Calculated properties

According to HSE, the (110) facet of Co2NiAl3 [P4/mmm] (film thickness 8.0 Å) has an electronic DOS in a window of about ±0.2 eV centered on the Fermi energy of 0.338 states/eV per atom. According to GGA-PBEsol, the (110) facet of Ba9Ga4 [I4/m] (film thickness 9.4 Å) has a work function Φ of 2.3 eV. According to r2SCAN+SOC, a Li substitutional on Ag (Li_Ag) in CaAg2In5 [Immm] (on 1 of 6 sublattice sites) has an electronic DOS in a window of about ±0.4 eV centered on the Fermi energy of 0.298 states/eV per atom. At the HSE level, ordered Ba0.2Ca0.8Te [C2/m] shows a cell parameter a of 15.28 angstrom, a lattice constant b of 4.602 angstrom, a unit-cell parameter c of 11.31 angstrom, a D_calc of 4.489 g/cm3, a ⟨d_NN⟩ of 3.194 angstrom and a cell angle beta (conventional cell) of 119.5 °. According to GGA-PBEsol, a thin (001)-oriented layer of TiGa2 (roughly 12 Å in thickness, outermost Ga sites occupied by Al) has a calculated E_gap of 0.0 eV. According to PBEsol+D3, a (10-10) film of Na3Ba3AsSb2 (about 7 Å thick (on the ordered crystal's own axes), with Ca for the outermost Ba) has a conduction band minimum below the vacuum level of 2.9 eV. According to BEEF-vdW, CoCuSnBi [P3m1] (remark: doubtful: it includes the strain energy of another functional's geometry) has a heat of formation of 0.1 eV atom⁻¹. According to GGA-PBEsol, a thin (110)-oriented layer of AuCu2Zn (~9 Å thick ({101} of the parent tetragonal lattice), outermost Au replaced by Ag) has a work function Φ of 4.8 eV. According to r²SCAN, a neutral O interstitial defect (O_i) in ScHfPt [Pnma] (periodic cell with 24 atoms) has a maximum change in position of a host atom of 0.423 angstrom. According to GGA-PBEsol, a neutral Ta vacancy in Ti6Ta2Mo [P-3] (27-atom cell) has an electronic DOS in a window of about ±0.4 eV centered on the Fermi energy of 1.282 states/eV per atom. At the optPBE-vdW level, the (110) surface of Zr4CoPd [P4/mcc] (9.1 Å film) shows an electronic DOS in a window of about ±0.2 eV centered on the Fermi energy of 1.118 states/eV per atom. At the HSE12s level, CoNi2Ga6 [P-3m1] shows an electronic DOS in a window of about ±0.4 eV centered on the Fermi energy of 0.360 states/eV per atom. According to r2SCAN+SOC, a neutral vacant Ir site (Va_Ir) in Zr2IrNi3Si4 [P-4m2] (periodic cell with 40 atoms) has an electronic DOS in a window of about ±0.4 eV centered on the Fermi energy of 0.363 states/eV per atom. According to r²SCAN, a vanadium substitutional on Ti in Cr2TiTa2C5 [R3m] (on 1 of 4 sublattice sites) (remark: not the ground state) has a cell parameter a of 3.098 angstrom, a unit-cell parameter c of 36.46 angstrom, an average distance from the dopant site to its 6 nearest neighbors of 2.145 angstrom and a change in average atomic volume of -0.507 %. At the HSE level, a neutral Mg-on-Al antisite in Mg4La5Al [P4/mmm] (40-atom cell, from the pure elements) (remark: doubtful: it includes the strain energy of another functional's geometry) shows a formation enthalpy of 0.5 eV. At the r²SCAN level, CdIn8 [I4/mmm] shows a heat of formation of 0.0 eV atom⁻¹. According to TM, the (110) facet of Ti3MoPt [Cmcm] (film thickness 8.5 Å) has a work function Φ of 4.0 eV. At the r²SCAN level, a neutral vacant Au site (Va_Au) (next to 8 Au, 1 Hf and 3 In) in HfAu6In [C2/m] (vs. pure elements, 32 atoms/cell) shows a formation enthalpy of 0.3 eV. According to r²SCAN, a neutral vacant S site (Va_S) (next to 6 Pb) in MgPb2S2Se [P3m1] (periodic cell with 24 atoms) has a calculated maximum gap around the Fermi energy of 0.824 eV and a calculated HOMO-LUMO gap of 0.824 eV. At the MS-PBEl level, the (100) surface of CeSF [P4/nmm] (13.6 Å film) shows an electronic DOS in a window of about ±0.2 eV centered on the Fermi energy of 1.179 states/eV per atom, a DOS spin polarization near E_F of 98.30 % and a largest local spin magnetic moment μ_spin of 0.938 μB. According to HSE, MgTl2ZnF6 [Fm-3m] has a calculated maximum gap around the Fermi energy of 5.123 eV and a calculated HOMO-LUMO gap of 5.123 eV. According to LDA+SOC, a thin (100)-oriented layer of Mn3Ga2Al2 (roughly 8 angstroms thick, using the ordered phase's crystallographic axes) has a magnetization M of 1.0 μB per atom. At the MS-B86bl level, the (100) facet of BaIrRhB2 [I-4m2] (film thickness 7.8 Å) (remark: doubtful: it includes the strain energy of another functional's geometry) shows a surface energy σ of 1.5 J/m². According to DD-RSH-CAM, a Zr substitutional on Zn (Zr_Zn) in ZnTe (on 1 of 16 sublattice sites) has a calculated maximum gap around the Fermi energy of 1.357 eV, a calculated HOMO-LUMO gap of 1.104 eV, a net μ_spin per cell of 2 μB and a largest local spin magnetic moment μ_spin of 1.117 μB. Experimentally, undoped ZnTe (sphalerite, F-43m) has a band gap of 2.25 eV (at Γ). According to OFR2, a neutral vacant Ni site (Va_Ni) in NiAu4Cu2 [I4/mmm] (vs. pure elements, 28 atoms/cell) (remark: doubtful: it includes the strain energy of another functional's geometry) has a formation enthalpy of 0.6 eV. At the mBEEF level, a neutral vacant As site (Va_As) (next to 4 Al) in GaAl3N2As2 [P3m1] (vs. pure elements, 32 atoms/cell) (remark: doubtful: it includes the strain energy of another functional's geometry) shows a formation enthalpy of 2.0 eV. According to r²SCAN, the (101) surface of NiGe4 [P4/nbm] (5.7 Å film) has an electronic DOS in a window of about ±0.2 eV centered on the Fermi energy of 0.409 states/eV per atom. According to revTPSS, a 2D sheet of TiS3 [Cmcm] (1 monolayer) (remark: doubtful: it includes the strain energy of another functional's geometry) has a heat of formation of -1.0 eV atom⁻¹. At the AM05 level, the (101) facet of Sr3Ti2O6 [I4/mmm] (film thickness 11.5 Å) shows an electronic DOS in a window of about ±0.2 eV centered on the Fermi energy of 0.371 states/eV per atom. At the r2SCAN+SOC level, the (100) facet of CaPdBN [P4/nmm] (film thickness 16.8 Å) shows a work function Φ of 3.1 eV. According to MS0, a Cu substitutional on Ag (Cu_Ag) in ZrNi4Ag [F-43m] (on 1 of 4 sublattice sites) has an electronic DOS in a window of about ±0.4 eV centered on the Fermi energy of 0.611 states/eV per atom. According to SevenNet-0 (machine-learned potential), a Sb substitutional on Zn (Sb_Zn) (site 2 of 2) in Zn3Ta2O8 [C2/c] (on 1 of 6 sublattice sites) has a substitutional energy of 2.3 eV.